Formula & Symmetry & Theory & Film's extinction coefficient k at 248 nm & Film's refractive index n at 248 nm \\
\hline
Ca3PdZn2 & Pnma & r²SCAN, with independent particles & 1.32 & 1.23 \\
double perovskite barium manganese tungstate & Fm3̄m & r²SCAN+U with the gap of HSE06, with independent particles & 0.47 & 2.89 \\
rock-salt NbC & Fm-3m & r²SCAN+rVV10, with independent particles & 2.56 & 2.57 \\
Sm₆SbO₁₂ & R3̄ & r²SCAN with the gap of HSE06, with independent particles & 0.00 & 2.07 \\